| Crystal | Case | Functional | Remark | Result |
|---|---|---|---|---|
| amorphous Si2N2O slab with 1.7 NH2/nm², 3.4 OH/nm² and 3.4 NH/nm² on its surface | F atom (in C5HF6O2, which has no bond to the surface; bonded to C; one of 6 alike) of reacted hexafluoroacetylacetone (enol) (split into C5HF6O2 (with no bond to the surface) and H (on N)), adsorbate coverage of 0.85 per nm² | r²SCAN ΔSCF on r²SCAN+rVV10 geometries | not checked against measurements; one small patch, and a learned potential made the glass; the surface is metastable, as it has a lower form; other products may be lower | core-level F 1s binding-energy shift (relative to F bonded to C in gaseous Hhfac, a mean over 6 such atoms) -1.97 eV; initial-state part of the F 1s shift (relative to F bonded to C in gaseous Hhfac, a mean over 6 such atoms) -1.24 eV; final-state (screening) part of the F 1s shift (relative to F bonded to C in gaseous Hhfac, a mean over 6 such atoms) -0.73 eV |
| SiI3N(C(CH3)(NCH3))(CH3) adsorbed on Co/Si-terminated CoSi2(110) | - | r²SCAN+rVV10//rev-vdW-DF2 | the same calculation in rev-vdW-DF2 missed its lab check on binding energies; a lower, chelated state may have been missed; some starts fell apart, so it may be short-lived | harmonic free energy of adsorption at 10 Pa (200 °C) 0.44 eV; harmonic free energy of adsorption at 10 Pa (300 °C) 0.79 eV; harmonic free energy of adsorption at 10 Pa (400 °C) 1.14 eV |
| bare TiN (100) substrate | O atom (in CO; bonded to C) of the adsorbed product of the step CCTBA → CO* + C11H10Co2O5* (CCTBA dissociates at its Co-C bond), adsorbate coverage of 0.86 per nm² | r²SCAN on r²SCAN+rVV10 geometries | the product may have lower forms | Bader charge of O (ground state) -1.12 e; Bader charge of O (with the core hole, counting its charge) -0.73 e; adsorbate's gain of Bader electrons with the core hole (which overstates the charge transfer) 1.05 |
| non-crystalline SiC hydrogenated to 42 at.% H (cell formula Si40C44H60) | reaction Si-C + HCl → Si-Cl + H-C of one molecule with one Si-C bond, at one 1.95 Å bond picked as typical, with the attacked Si bonded to 1 H and 3 C, and the leaving C to 4 Si at angles of 108°, 109° and 110° to the bond, before the molecule comes | r²SCAN+rVV10 | the glass is a bond-switching model | Bader charge of the attacked Si 2.70 e; Bader charge of the leaving C -2.62 e |
| amorphous Ga-Zn-O with Ga:Zn = 5:1 | O atom (bonded to 2 Ga and 1 Zn; 3.84 Å from the defect) at an O vacancy holding two H (charge +2; as one H on metal and a hydroxyl; the missing O was bonded to 3 Ga; nearest metals Ga at 1.8 Å, Ga at 2.0 Å, Ga at 2.2 Å, Ga at 3.1 Å and Zn at 3.6 Å) | HSE06 on r²SCAN geometries | such values missed their lab check; a learned potential made the glass | quadrupole coupling C_Q of ¹⁷O 5.48 MHz |
| additional B adatom on Ru(0001) already carrying 23.9 B atoms/nm² | slab cell with a surface area of 1.59 nm² | optB88-vdW//rev-vdW-DF2 | the same calculation in rev-vdW-DF2 missed its lab check on clean surfaces; the search may have missed a lower arrangement of the layer | formation energy (against BH3(g) and H2(g)) -1.13 eV |
| amorphous Ga-Zn-O with Ga:Zn = 1:5 | hydroxyl's O at an O vacancy holding two H (charge +2) | r²SCAN ΔSCF | a learned potential made the glass; some sites include a lasting rearrangement of the glass | scatter (1σ) of the core-level O 1s binding-energy shift (over 7 sites) 0.37 eV |
| oxygen vacancy (V_O) close to the interface between amorphous ZrO2 and amorphous Al2O3 | depth in a-Al2O3 = 0.1 Å, relative to interface 1 | DFT-r2SCAN | one site in one model; one charge is only metastable; the glass itself may hold the carrier; the defect moves or rebonds away from this site; a nearby site is lower; a lower state of another sort isn't counted; the same calculation in HSE06 missed its lab check | transition level above valence band of amorphous ZrO2 (+1/0) 4.76 eV |